| compound | case | theory | remark | result |
|---|---|---|---|---|
| Ru at the symmetric Σ7 [-111] tilt grain boundary on the (321) plane in bcc Mo | Γ = 1/0.93 atoms/nm² | RPBE | only its sign in r2SCAN was checked against measurements | Rice-Wang change in the work of separation per solute atom (negative if embrittling) (solute at its most stable site on either fracture surface) 0.04 eV |
| Mo at the coincidence interface of Ru(0001) with β-Si<sub>3</sub>N<sub>4</sub>(0001) | 1 solute per 1.58 nm², 25:3 surface unit cell match, twist angle 30°, Si<sub>3</sub>N<sub>4</sub> strain 2.6% and 2.6% | DFT (PBEsol) | the same calculation in r2SCAN missed its lab check; an idealized interface, with no sites tried inside the Si3N4 | Rice-Wang change in the work of separation per solute atom (negative if embrittling) (solute on the Ru fracture surface) 0.11 eV |
| Sb occupying a Si site at the coincidence-site-lattice Σ5 (210)[001] symmetric tilt boundary in fluorite NiSi<sub>2</sub> | Γ = 1/1.30 atoms/nm² | DFT (PBEsol) | not checked against measurements; the cut leaves faces that lie above the crystal's plain ones | Rice-Wang change in the work of separation per solute atom (negative if embrittling) (solute at its most stable site on either fracture surface) -1.21 eV |
| P substituting Cu at the metastable Σ5 (310)[001] symmetrical tilt grain boundary of θ-CuAl<sub>2</sub> | Γ = 1/0.91 atoms/nm² | DFT (r2SCAN) | not checked against measurements | Rice-Wang change in the work of separation per solute atom (negative if embrittling) (solute at its most stable site on either fracture surface) -0.53 eV; change in the work of separation per area (solute at its most stable site on either fracture surface) -0.09 J/m²; free-surface segregation energy from a substitutional site in bulk CuAl2 (negative if bound) (solute at its most stable site on either fracture surface) -1.41 eV |
| MoSi<sub>2</sub> (C11b), (112)[1-10] symmetric tilt GB, S on Mo site | Γ = 1/0.82 atoms/nm² | RPBE | not checked against measurements | Rice-Wang change in the work of separation per solute atom (negative if embrittling) (solute at its most stable site on either fracture surface) -3.01 eV |
| C in an interstitial site at the Al<sub>3</sub>Sc(111)–Ti(0001) coincidence boundary | 1 solute per 0.87 nm², 1:4 surface unit cell match, twist angle 0°, Ti strain -1.6% and -1.6% | DFT (PBEsol) | the same calculation in r2SCAN missed its lab check; an idealized interface, with no sites tried inside the Ti; a lower, rearranged form isn't counted; the conductor would break within itself first | Rice-Wang change in the work of separation per solute atom (negative if embrittling) (solute on the Al3Sc fracture surface) 0.79 eV |
| C54 TiSi<sub>2</sub> with B substituted on Si sites at the (011) twin boundary | solute coverage of one atom per 1.13 nm², a < b < c setting | DFT (PBEsol) | not checked against measurements; the fracture surfaces are metastable | Rice-Wang change in the work of separation per solute atom (negative if embrittling) (solute at its most stable site on either fracture surface) -1.08 eV |
| Cu at the Σ13 (31-40)[0001] symmetric tilt grain boundary in hcp Ru | one solute atom per 0.83 nm² | DFT (PBEsol) | only its sign in r2SCAN was checked against measurements | Rice-Wang change in the work of separation per solute atom (negative if embrittling) (solute left where the cleavage finds it) -0.62 eV |
| Cl at the Σ5 (001) twist grain boundary in fcc Ir | Γ = 1/0.74 atoms/nm² | DFT (r2SCAN) | only its sign was checked against measurements | Rice-Wang change in the work of separation per solute atom (negative if embrittling) (solute left where the cleavage finds it) -4.18 eV; change in the work of separation per area (solute left where the cleavage finds it) -0.91 J/m² |
| WSi<sub>2</sub> (C11b), (103)[010] symmetric tilt GB, P on W site | Γ = 1/1.00 atoms/nm² | DFT (PBEsol) | not checked against measurements | Rice-Wang change in the work of separation per solute atom (negative if embrittling) (solute at its most stable site on either fracture surface) -3.38 eV |
| Cu occupying a Co site at the coincidence-site-lattice Σ5 (310)[001] symmetric tilt boundary in fluorite CoSi<sub>2</sub> | Γ = 1/0.89 atoms/nm² | DFT (r2SCAN) | not checked against measurements; the host has moments that may be an artifact; the fracture surfaces are metastable | Rice-Wang change in the work of separation per solute atom (negative if embrittling) (solute at its most stable site on either fracture surface) -0.51 eV; change in the work of separation per area (solute at its most stable site on either fracture surface) -0.09 J/m²; free-surface segregation energy from a substitutional site in bulk CoSi2 (negative if bound) (solute at its most stable site on either fracture surface) -1.28 eV |
| Si_Al substitutional defect at the Σ7 (321)[-111] symmetric tilt GB in NiAl (CsCl type) | Γ = 1/0.92 atoms/nm² | RPBE | not checked against measurements | Rice-Wang change in the work of separation per solute atom (negative if embrittling) (solute at its most stable site on either fracture surface) -0.02 eV |
| F interstitial at the coincidence interface between tetragonal MoSi<sub>2</sub>(110) and Ta-terminated TaN(0001) (WC structure) | 1 solute per 0.71 nm², 4:9 surface unit cell match, twist angle 0.1°, TaN strain 2.8% and 2.5% | DFT (PBEsol) | the same calculation in r2SCAN missed its lab check; an idealized interface, with no sites tried inside the TaN; the conductor would break within itself first | Rice-Wang change in the work of separation per solute atom (negative if embrittling) (solute on the TaN fracture surface) -3.68 eV |
| interstitial H at the coincidence interface of C54 TiSi2(001) with Ta-terminated WC-type TaN(0001) | one solute atom per 1.38 nm², matched at 7:19 surface cells, rotated by 4.2°, TaN strained by -1.2% and -1.8%, with a the shortest axis and c the longest | DFT (PBEsol) | the same calculation in r2SCAN missed its lab check; an idealized interface, with no sites tried inside the TaN; the conductor would break within itself first | Rice-Wang change in the work of separation per solute atom (negative if embrittling) (solute on the TaN fracture surface) -1.13 eV |
| hydrogen at the coincidence boundary joining the (110) planes of molybdenum and body-centred cubic tantalum | 1 solute per 0.63 nm², 9:8 surface unit cell match, twist angle 19.5°, Ta strain 1.1% and 1.1% | RPBE | the same calculation in r2SCAN missed its lab check; an idealized interface, with no sites tried inside the Ta; an atom of the conductor has entered the other material | Rice-Wang change in the work of separation per solute atom (negative if embrittling) (solute on the Ta fracture surface) -0.99 eV |
| P at the coincidence-site interface formed by Ru(0001) and 3C-SiC(111) with Si termination | 1 solute per 0.76 nm², 4:3 surface unit cell match, twist angle 30°, SiC strain 1.4% and 1.4% | DFT (PBEsol) | the same calculation in r2SCAN missed its lab check; an idealized interface, with no sites tried inside the SiC | Rice-Wang change in the work of separation per solute atom (negative if embrittling) (solute on the Ru fracture surface) -1.65 eV |